Computed values

Task: estimate the r²SCAN result for a F atom occupying an O lattice site (4-fold site) in Cu2ZnSiO4 (space group C2/m) (1 in 16).
Answer: lattice constant a 11.46 Å, lattice constant b 2.794 Å, lattice constant c 5.252 Å, mean distance from the doped site to its 4 nearest neighbours 2.092 Å and change in volume per atom 0.756 %

Task: estimate the r²SCAN result for a Nb atom occupying a Pd lattice site in TiPdGe (space group P31m) (1 in 9).
Answer: lattice constant a 6.742 Å, lattice constant c 3.581 Å, mean distance from the doped site to its 4 nearest neighbours 2.660 Å and change in volume per atom 0.602 %

Q: What does r²SCAN give for Nb2TiMoC4 (space group I-4m2)?
A: The lattice constant a is 4.414 Å, the lattice constant c is 8.814 Å, the density is 7.304 g/cm³, the mean distance to the nearest neighbour is 2.189 Å and the shortest distance between two atoms is 2.169 Å.

Task: estimate the r²SCAN result for a Ga atom occupying a B lattice site (site 1 of 3) in hP12-WB2 (12.5% Ga).
Answer: lattice constant a 3.009 Å, lattice constant c 15.55 Å and change in volume per atom 11.27 %

Q: What does r²SCAN give for an Ag atom occupying a Ca lattice site in CaScAuSe3 (space group P2_1/m) (1 in 4)?
A: The lattice constant a is 7.993 Å, the lattice constant b is 3.930 Å, the lattice constant c is 9.094 Å, the mean distance from the doped site to its 7 nearest neighbours is 3.048 Å and the change in volume per atom is 1.805 %.

Task: estimate the r²SCAN result for W4C3 (space group R-3m).
Answer: lattice constant a 3.022 Å and lattice constant c 29.91 Å

Task: estimate the r²SCAN result for Pd substituting for Ni (site 3 of 3) in Pt6Ni5P (space group Immm) (6.67% Pd).
Answer: lattice constant a 3.964 Å, lattice constant b 7.026 Å, lattice constant c 11.51 Å, mean distance from the doped site to its 12 nearest neighbours 2.732 Å and change in volume per atom 1.194 %

Task: estimate the r²SCAN result for Zn substituting for Al (3-fold site) in LaRhAl5 (space group P4/mmm) (1 in 20).
Answer: lattice constant a 4.362 Å, lattice constant c 7.115 Å, mean distance from the doped site to its 3 nearest neighbours 2.629 Å and change in volume per atom 0.139 %